Calculated properties

We ran GGA-PBEsol on ordered Mg₀.₂₅Cd₀.₇₅S₀.₅Se₀.₅ (space group R3m, #160) and found that its electron effective mass is 0.11 m_e.
When Ba₂AgP (space group R3m, #160) is calculated with GGA-PBEsol, the electron effective mass is 0.39 m_e.